Simulation summary

Compound	Case	Functional	Remark	Result
Ge-doped polar orthorhombic ZrO2 (Pca2₁) with Ge on 6.25% of cation sites	(001) film, 0% biaxial strain, Zr30Ge2O64 SQS cell, single domain, axis 1 = long axis, axis 3 ∥ P (fluorite reference)	DFT-LDA	not checked against measurements	elastic constant C11 351 GPa; elastic constant C22 382 GPa; elastic constant C33 382 GPa; elastic constant C23 137 GPa; elastic constant C13 118 GPa; elastic constant C12 142 GPa
polar orthorhombic (Pca21) ZrO2 with La on 6.25% of the cation sites and compensating vacancies on 1.56% of the O sites	(001) film, +2% biaxial strain, Zr30La2O63 SQS cell, single domain, axis 1 = long axis, axis 3 ∥ P (fluorite reference)	DFT-LDA	not checked against measurements	elastic constant C11 282 GPa; elastic constant C22 341 GPa; elastic constant C33 320 GPa; elastic constant C23 111 GPa; elastic constant C13 92 GPa; elastic constant C12 97 GPa
wz-AlN with B on 8.33% of all cation sites, ordered into alternate cation layers along c	σ = 0, Al44B4N48 supercell, monodomain	GGA-PBEsol	not checked against measurements	elastic constant C11 392 GPa; elastic constant C12 140 GPa; elastic constant C13 112 GPa; elastic constant C33 370 GPa; elastic constant C44 117 GPa
(Mg, Zr)-codoped w-GaN with Mg on 8.33% and Zr on 8.33% of cation sites	(0001) film, εxx = εyy = 0%, single SQS cell (Ga40Mg4Zr4N48), single ferroelectric domain	GGA-PBEsol	not checked against measurements	elastic constant C11 302 GPa; elastic constant C12 128 GPa; elastic constant C13 102 GPa; elastic constant C33 303 GPa; elastic constant C44 79 GPa
orthorhombic (oIII, Pca2_1) Hf0.5Zr0.5O2 with 1.56% of its oxygen sites left vacant without charge compensation	(001) film, -2% biaxial strain, Hf16Zr16O63 SQS cell, single domain, axis 1 = long axis, axis 3 ∥ P (fluorite reference)	GGA-PBEsol	not checked against measurements	elastic constant C11 439 GPa; elastic constant C22 387 GPa; elastic constant C33 392 GPa; elastic constant C23 144 GPa; elastic constant C13 141 GPa; elastic constant C12 197 GPa
wurtzite Al0.75Sc0.25N with Zn on 8.33% of the cation sites and Si on 8.33% of the cation sites	stress-free, one quasi-random Al28Sc12Si4Zn4N48 cell, single domain	GGA-PBEsol	not checked against measurements	elastic constant C11 304 GPa; elastic constant C12 144 GPa; elastic constant C13 125 GPa; elastic constant C33 233 GPa; elastic constant C44 92 GPa
polar orthorhombic (Pca21) Hf0.5Zr0.5O2 with Sc on 6.25% of the cation sites and compensating vacancies on 1.56% of the O sites	(111) film, 0% biaxial strain, Hf15Zr15Sc2O63 SQS cell, single domain, axis 1 = long axis, axis 3 ∥ P (fluorite reference)	r2SCAN+rVV10	not checked against measurements	elastic constant C11 381 GPa; elastic constant C22 394 GPa; elastic constant C33 393 GPa; elastic constant C23 131 GPa; elastic constant C13 116 GPa; elastic constant C12 152 GPa
Pca2_1 HfO2:Ta with 12.5% Ta and 3.12% charge-compensating vacancies, both on the cation sublattice	fully relaxed (zero stress), one Hf27Ta4O64 SQS realization, single ferroelectric domain, Voigt axes 1 ∥ long lattice vector and 3 ∥ P counted from fluorite	GGA-PBEsol	not checked against measurements	elastic constant C11 364 GPa; elastic constant C22 363 GPa; elastic constant C33 358 GPa; elastic constant C23 115 GPa; elastic constant C13 106 GPa; elastic constant C12 136 GPa
Sb-doped wurtzite AlN with Sb on 25% of cation sites	zero stress, one Al36Sb12N48 special quasirandom structure (SQS), single-domain	r²SCAN	not checked against measurements	elastic constant C11 253 GPa; elastic constant C12 108 GPa; elastic constant C13 101 GPa; elastic constant C33 299 GPa; elastic constant C44 85 GPa
polar orthorhombic (Pca21) HfO2	(111) film at +1% biaxial strain, single domain, axis 1 the long one and 3 along the polarization as counted from fluorite	r²SCAN	not checked against measurements	elastic constant C11 350 GPa; elastic constant C22 408 GPa; elastic constant C33 403 GPa; elastic constant C23 126 GPa; elastic constant C13 95 GPa; elastic constant C12 128 GPa
Gd-doped wurtzite AlN with Gd on 8.33% of cation sites	(0001) film, εxx = εyy = +3%, single SQS cell (Al44Gd4N48), single ferroelectric domain	DFT-LDA	not checked against measurements	elastic constant C11 306 GPa; elastic constant C12 109 GPa; elastic constant C13 114 GPa; elastic constant C33 246 GPa; elastic constant C44 115 GPa
(Zn, W)-codoped w-GaN with Zn on 12.5% and W on 4.17% of cation sites	zero stress, one Ga40Zn6W2N48 special quasirandom structure (SQS), single-domain	r²SCAN	not checked against measurements	elastic constant C11 327 GPa; elastic constant C12 128 GPa; elastic constant C13 95 GPa; elastic constant C33 343 GPa; elastic constant C44 86 GPa
Si-doped polar orthorhombic HfO2 (Pca2₁) with Si on 6.25% of cation sites	(001) film, -2% biaxial strain, Hf30Si2O64 SQS cell, single domain, axis 1 = long axis, axis 3 ∥ P (fluorite reference)	DFT-LDA	not checked against measurements	elastic constant C11 436 GPa; elastic constant C22 397 GPa; elastic constant C33 421 GPa; elastic constant C23 158 GPa; elastic constant C13 147 GPa; elastic constant C12 188 GPa
wz-ZnO with Mg on 50% of all cation sites, ordered into alternate cation layers along c	σ = 0, Zn24Mg24O48 supercell, monodomain	DFT-LDA	not checked against measurements	elastic constant C11 214 GPa; elastic constant C12 125 GPa; elastic constant C13 110 GPa; elastic constant C33 182 GPa; elastic constant C44 45 GPa
(Mg, Ge)-codoped w-GaN with Mg on 16.7% and Ge on 16.7% of cation sites	zero stress, one Ga32Mg8Ge8N48 special quasirandom structure (SQS), single-domain	DFT-LDA	not checked against measurements	elastic constant C11 329 GPa; elastic constant C12 128 GPa; elastic constant C13 97 GPa; elastic constant C33 352 GPa; elastic constant C44 88 GPa
Dy-doped wurtzite GaN with Dy on 33.3% of cation sites	zero stress, one Ga32Dy16N48 special quasirandom structure (SQS), single-domain	GGA-PBEsol	not checked against measurements	elastic constant C11 226 GPa; elastic constant C12 122 GPa; elastic constant C13 114 GPa; elastic constant C33 208 GPa; elastic constant C44 59 GPa
Y-doped wurtzite Al0.67Sc0.33N with Y on 16.7% of cation sites	(0001) film, εxx = εyy = -3%, single SQS cell (Al24Sc16Y8N48), single ferroelectric domain	r²SCAN	not checked against measurements	elastic constant C11 264 GPa; elastic constant C12 154 GPa; elastic constant C13 131 GPa; elastic constant C33 219 GPa; elastic constant C44 69 GPa
polar orthorhombic (Pca21) Hf0.5Zr0.5O2 with uncompensated vacancies on 3.12% of the O sites	(001) film at 0% biaxial strain, one quasi-random Hf16Zr16O62 cell, single domain, axis 1 the long one and 3 along the polarization as counted from fluorite	DFT-LDA	not checked against measurements	elastic constant C11 406 GPa; elastic constant C22 387 GPa; elastic constant C33 343 GPa; elastic constant C23 128 GPa; elastic constant C13 129 GPa; elastic constant C12 171 GPa
polar orthorhombic (Pca21) HfO2 with Gd on 6.25% of the cation sites and F on 3.12% of the anion sites	stress-free, one quasi-random Hf30Gd2O62F2 cell, single domain, axis 1 the long one and 3 along the polarization as counted from fluorite	HSE	not checked against measurements	elastic constant C11 352 GPa; elastic constant C22 406 GPa; elastic constant C33 402 GPa; elastic constant C23 132 GPa; elastic constant C13 103 GPa; elastic constant C12 138 GPa
polar orthorhombic (Pca21) HfO2 with Cd on 9.38% of the cation sites and compensating vacancies on 4.69% of the O sites	stress-free, one quasi-random Hf29Cd3O61 cell, single domain, axis 1 the long one and 3 along the polarization as counted from fluorite	GGA-PBEsol	not checked against measurements	elastic constant C11 338 GPa; elastic constant C22 352 GPa; elastic constant C33 352 GPa; elastic constant C23 127 GPa; elastic constant C13 120 GPa; elastic constant C12 143 GPa
Ce-doped polar orthorhombic Hf0.5Zr0.5O2 (Pca2₁) with Ce on 3.12% of cation sites	fully relaxed (zero stress), one Zr16Hf15CeO64 SQS realization, single ferroelectric domain, Voigt axes 1 ∥ long lattice vector and 3 ∥ P counted from fluorite	DFT-LDA	not checked against measurements	elastic constant C11 409 GPa; elastic constant C22 403 GPa; elastic constant C33 383 GPa; elastic constant C23 138 GPa; elastic constant C13 133 GPa; elastic constant C12 169 GPa
Sc-doped wurtzite AlN with Sc on 33.3% of cation sites	(0001) film, εxx = εyy = -2%, single SQS cell (Al32Sc16N48), single ferroelectric domain	r2SCAN+rVV10	not checked against measurements	elastic constant C11 331 GPa; elastic constant C12 164 GPa; elastic constant C13 138 GPa; elastic constant C33 265 GPa; elastic constant C44 87 GPa
polar orthorhombic (Pca21) ZrO2 with uncompensated vacancies on 6.25% of the O sites	stress-free, Zr32O60 cell, single domain, axis 1 the long one and 3 along the polarization as counted from fluorite	r²SCAN	not checked against measurements	elastic constant C11 347 GPa; elastic constant C22 354 GPa; elastic constant C33 305 GPa; elastic constant C23 110 GPa; elastic constant C13 101 GPa; elastic constant C12 141 GPa
polar orthorhombic (Pca21) ZrO2 with Y on 6.25% of the cation sites and compensating vacancies on 1.56% of the O sites	(111) film, -3% biaxial strain, Zr30Y2O63 SQS cell, single domain, axis 1 = long axis, axis 3 ∥ P (fluorite reference)	r²SCAN	not checked against measurements	elastic constant C11 387 GPa; elastic constant C22 394 GPa; elastic constant C33 390 GPa; elastic constant C23 136 GPa; elastic constant C13 146 GPa; elastic constant C12 178 GPa
polar orthorhombic (Pca21) HfO2 with Er on 6.25% of the cation sites and compensating vacancies on 1.56% of the O sites	(111) film, +2% biaxial strain, Hf30Er2O63 SQS cell, single domain, axis 1 = long axis, axis 3 ∥ P (fluorite reference)	r²SCAN	not checked against measurements	elastic constant C11 260 GPa; elastic constant C22 371 GPa; elastic constant C33 373 GPa; elastic constant C23 108 GPa; elastic constant C13 63 GPa; elastic constant C12 91 GPa
polar orthorhombic (Pca21) ZrO2 with Ba on 6.25% of the cation sites and compensating vacancies on 3.12% of the O sites	(111) film, +2% biaxial strain, Zr30Ba2O62 SQS cell, single domain, axis 1 = long axis, axis 3 ∥ P (fluorite reference)	GGA-PBEsol	not checked against measurements; the polar phase is strongly distorted	elastic constant C11 243 GPa; elastic constant C22 305 GPa; elastic constant C33 315 GPa; elastic constant C23 86 GPa; elastic constant C13 66 GPa; elastic constant C12 75 GPa
Ge-doped polar orthorhombic Hf0.5Zr0.5O2 (Pca2₁) with Ge on 6.25% of cation sites	(001) film, +1% biaxial strain, Hf15Zr15Ge2O64 SQS cell, single domain, axis 1 = long axis, axis 3 ∥ P (fluorite reference)	r²SCAN	not checked against measurements	elastic constant C11 210 GPa; elastic constant C22 367 GPa; elastic constant C33 361 GPa; elastic constant C23 123 GPa; elastic constant C13 54 GPa; elastic constant C12 78 GPa
polar orthorhombic (Pca21) Hf0.5Zr0.5O2 with Ti on 6.25% of the cation sites	(001) film at -2% biaxial strain, one quasi-random Hf15Zr15Ti2O64 cell, single domain, axis 1 the long one and 3 along the polarization as counted from fluorite	r2SCAN+rVV10	not checked against measurements	elastic constant C11 457 GPa; elastic constant C22 407 GPa; elastic constant C33 417 GPa; elastic constant C23 150 GPa; elastic constant C13 136 GPa; elastic constant C12 197 GPa
wurtzite AlN with La on 16.7% of the cation sites, with the dopants filling adjacent basal planes in turn	stress-free, Al40La8N48 cell, single domain	HSE	not checked against measurements	elastic constant C11 285 GPa; elastic constant C12 118 GPa; elastic constant C13 103 GPa; elastic constant C33 279 GPa; elastic constant C44 21 GPa
wurtzite AlN with Ca on 8.33% of the cation sites and Hf on 8.33% of the cation sites	(0001) film at -1% biaxial strain, one quasi-random Al40Ca4Hf4N48 cell, single domain	r²SCAN	not checked against measurements	elastic constant C11 343 GPa; elastic constant C12 147 GPa; elastic constant C13 118 GPa; elastic constant C33 314 GPa; elastic constant C44 96 GPa
polar orthorhombic (Pca21) Hf0.5Zr0.5O2 with Al on 6.25% of the cation sites and compensating vacancies on 1.56% of the O sites	(001) film, -1% biaxial strain, Hf15Zr15Al2O63 SQS cell, single domain, axis 1 = long axis, axis 3 ∥ P (fluorite reference)	r2SCAN+rVV10	not checked against measurements	elastic constant C11 370 GPa; elastic constant C22 403 GPa; elastic constant C33 413 GPa; elastic constant C23 142 GPa; elastic constant C13 109 GPa; elastic constant C12 158 GPa
polar orthorhombic (Pca21) ZrO2 with Sc on 6.25% of the cation sites and compensating vacancies on 1.56% of the O sites	(001) film, +3% biaxial strain, Zr30Sc2O63 SQS cell, single domain, axis 1 = long axis, axis 3 ∥ P (fluorite reference)	GGA-PBEsol	not checked against measurements	elastic constant C11 162 GPa; elastic constant C22 314 GPa; elastic constant C33 313 GPa; elastic constant C23 94 GPa; elastic constant C13 49 GPa; elastic constant C12 30 GPa